Calculated properties

zinc-blende carborundum, Pt dopant on a Si site (Pt_Si), charge +2, no free-carrier scattering, 1e20 defects/cm³; HSE06 (partly with r2SCAN force constants) + T-matrix and Boltzmann transport (remark: the same calculation in r2SCAN missed its lab check on dopants that give free carriers; the defect's scattering is probably a little low; from a small supercell, whose images affect the defect strongly); relative reduction in κph (300 K) 68 %; extra thermal resistivity at room temperature 4.0 m K/kW